When a surface Ir atom (bonded to 9 Ir, and to Cl and Mo of the adsorbate; 0.1 Å above the adsorbate-free surface's top heavy atom; one of 2 alike) beside intact adsorbed MoCl5 on bare Ir(111) (coverage 0.98 per nm²) is calculated with r2SCAN on r2SCAN+rVV10 geometries (remark: may be in another magnetic state), the Bader charge of Ir (ground state) is 0.01 e and the Bader charge of Ir (with the core hole, counting its charge) is -0.14 e.